DFT results

We ran RPBE on N migration along a Σ3 [1-10](112) symmetric tilt boundary of bcc-Ta (remark: the same calculation in r2SCAN missed its lab check) and found that its ΔE_sub of N relative to the most stable N state there is 2.64 eV and its excess energy of N on an interstitial site over the most favorable N configuration there is 0.00 eV.

When N diffusion along the coincidence interface of Mo(001) with TiN(001) (8:9 supercell match, relative rotation 45°, with the strain (-0.7% and -0.7%) applied to TiN) is calculated with PBEsol (remark: the same calculation in r2SCAN missed its lab check; an idealized interface), the ΔE_sub of N relative to the most stable N state there is 0.19 eV and the excess energy of N on an interstitial site over the most favorable N configuration there is 0.00 eV.